formula & case & functional & remark & result \\
\hline
amorphous indium gallium zinc oxide with an atomic ratio of In:Ga:Zn = 2:2:1 & O atom (bonded to 1 In and 2 Ga at 1.85 to 2.42 Å), defect-free, quenched sample 8 & r²SCAN with semicore states & such values missed their lab check; a learned potential made the glass & ¹⁷O quadrupolar coupling constant C_Q 3.41 MHz \\
a-InGaZnO$_4$ model prepared by cooling at 270 K/ps & O atom (bonded to 2 In and 1 Ga; 2.67 Å from the defect) at interstitial H (charge -1; as a hydroxyl; nearest metals Ga at 2.3 Å, Ga at 2.8 Å, In at 3.3 Å, In at 3.3 Å and In at 3.6 Å) & HSE06 on r²SCAN geometries & such values missed their lab check; a learned potential made the glass; metals trap two of the electrons, and in HSE06 such forms are almost never as stable as charge +1 & ¹⁷O quadrupolar coupling constant C_Q 2.90 MHz \\
amorphous-phase In$_2$O$_3$ & O atom (bonded to 3 In; 3.81 Å from the defect) (the higher in coupling of 2 such) at interstitial H (charge -1; as a hydroxyl; nearest metals In at 2.6 Å, In at 2.7 Å, In at 2.8 Å, In at 2.8 Å and In at 3.1 Å) & r2SCAN & such values missed their lab check; a learned potential made the glass; it may ionize in a larger cell; metals trap two of the electrons, and in HSE06 such forms are almost never as stable as charge +1; includes a lasting rearrangement of the glass & ¹⁷O quadrupolar coupling constant C_Q 4.67 MHz; asymmetry parameter η of the electric field gradient tensor 0.06 \\
amorphous In-Ga-Zn oxide (In:Ga:Zn = 4:1:1) & O atom (bonded to 3 In and 1 Ga; 3.98 Å from the defect) at interstitial H (charge +1; as a hydroxyl; nearest metals In at 2.7 Å, In at 2.8 Å, In at 2.9 Å, In at 3.0 Å and In at 3.1 Å) & LAK on r²SCAN geometries & such values missed their lab check; a learned potential made the glass; includes a lasting rearrangement of the glass & ¹⁷O quadrupolar coupling constant C_Q -1.57 MHz \\
amorphous indium gallium zinc oxide with an atomic ratio of In:Ga:Zn = 1:1:2 & O atom (bonded to 1 In and 2 Zn at 1.95 to 2.05 Å), defect-free, quenched sample 6 & LAK on r²SCAN geometries & such values missed their lab check; a learned potential made the glass & ¹⁷O quadrupolar coupling constant C_Q 5.03 MHz \\
amorphous InGaO_x (In/Ga = 1/5) & O atom (bonded to 3 Ga at 1.88 to 1.95 Å) (the higher in coupling of 2 such), defect-free, quenched sample 2 & r²SCAN with semicore states & such values missed their lab check; a learned potential made the glass & ¹⁷O quadrupolar coupling constant C_Q 4.65 MHz \\
amorphous In-Ga-Zn oxide (In:Ga:Zn = 2:1:1) & O atom (bonded to 3 In and 1 Ga at 1.84 to 2.61 Å), defect-free, quenched sample 3 & r2SCAN & such values missed their lab check; a learned potential made the glass & ¹⁷O quadrupolar coupling constant C_Q 4.81 MHz; asymmetry parameter η of the electric field gradient tensor 0.10 \\
amorphous indium gallium zinc oxide with an atomic ratio of In:Ga:Zn = 1:2:1 & O atom (bonded to 2 Ga and 1 Zn; to 1 In, 2 Ga and 1 Zn without the defect; 3.71 Å from the defect) at interstitial H (charge -1; as a hydroxyl; nearest metals Ga at 2.3 Å, Zn at 2.3 Å, In at 2.6 Å, Ga at 2.8 Å and Ga at 3.0 Å) & HSE06 on r²SCAN geometries & such values missed their lab check; a learned potential made the glass; it may ionize in a larger cell; metals trap two of the electrons, and in HSE06 such forms are almost never as stable as charge +1 & ¹⁷O quadrupolar coupling constant C_Q -4.12 MHz \\
amorphous indium gallium zinc oxide with an atomic ratio of In:Ga:Zn = 5:1:6 & O atom (bonded to 3 In and 1 Zn at 2.06 to 2.24 Å), defect-free, quenched sample 4 & LAK on r²SCAN geometries & such values missed their lab check; a learned potential made the glass & ¹⁷O quadrupolar coupling constant C_Q 2.21 MHz \\
amorphous indium gallium zinc oxide with an atomic ratio of In:Ga:Zn = 3:1:1 & O atom (bonded to 1 In, 1 Ga and 1 Zn; 2.43 Å from the defect) at interstitial H (charge -1; as a hydroxyl; nearest metals Zn at 2.3 Å, Zn at 2.5 Å, In at 2.5 Å, In at 2.8 Å and Ga at 3.0 Å) & HSE06 on r²SCAN geometries & such values missed their lab check; a learned potential made the glass; metals trap two of the electrons, and in HSE06 such forms are almost never as stable as charge +1; includes a lasting rearrangement of the glass & ¹⁷O quadrupolar coupling constant C_Q -3.86 MHz \\
amorphous InZnO_x (In/Zn = 1/3) & O atom (bonded to 1 In and 3 Zn; 3.45 Å from the defect) at an O vacancy (charge 0; the missing O was bonded to 2 In and 2 Zn; nearest metals Zn at 1.5 Å, In at 1.9 Å, In at 2.4 Å, Zn at 2.6 Å and Zn at 3.0 Å) & r2SCAN & such values missed their lab check; a learned potential made the glass; it may ionize in a larger cell; includes a lasting rearrangement of the glass & ¹⁷O quadrupolar coupling constant C_Q 2.14 MHz; asymmetry parameter η of the electric field gradient tensor 0.35 \\
amorphous indium gallium zinc oxide with an atomic ratio of In:Ga:Zn = 4:2:3 & O atom (bonded to 2 In, 1 Ga and 1 Zn; 2.93 Å from the defect) at an O vacancy (charge +2; the missing O was bonded to 2 In, 1 Ga and 1 Zn; nearest metals Zn at 2.0 Å, In at 2.3 Å, In at 2.4 Å, Ga at 2.5 Å and Ga at 2.7 Å) & HSE06 on r²SCAN geometries & such values missed their lab check; a learned potential made the glass & ¹⁷O quadrupolar coupling constant C_Q 2.94 MHz \\